Computed values

According to r²SCAN+rVV10, with faces that a learned potential relaxed and DFT didn't, monoclinic RbBS₃ (space group P2₁/c, No. 14) has a formation energy of a 5 nm nanoparticle from MLIP-relaxed slabs (no DFT relaxation) of -0.804 eV per atom.